DFT results

At the PBEsol level, the neutral point defect V_Pb (site 1 of 2) in rhombohedral LiAlPb₂O₆ (space group #146) (40-atom cell, from the pure elements) shows a formation energy of 8.30 eV.
At the r2SCAN+SOC level, the point defect B_C in rhombohedral MgHf₂C (space group #160) (1 in 7) shows a N(E) within ~0.4 eV of E_F of 0.602 states/eV per atom.
At the r2SCAN+rVV10 level, the monoclinic BeTlBr₃(0 0 1) surface (space group #12) (10.8 Å film) shows an electron affinity (EA) of 2.85 eV.
According to r2SCAN, the cubic Nb₃Rh(1 1 0) surface (space group #225) (9.0 Å film) has a work function of 4.51 eV.